First-principles data

| Crystal | Case | Method | Remark | Intrinsic-atomic-orbital (IAO) charge of Si (ground state) [e] |
|---|---|---|---|---|
| SiO₂ film on a relaxed Si₀.₂₅Ge₀.₇₅(001) substrate | Si atom (bonded to 4 O at 1.61 to 1.63 Å; 5.6 Å into the amorphous SiO2 from the interface) in a stack | HSE06 | one small model of the interface; the alloy is an ordered stand-in | 1.86 |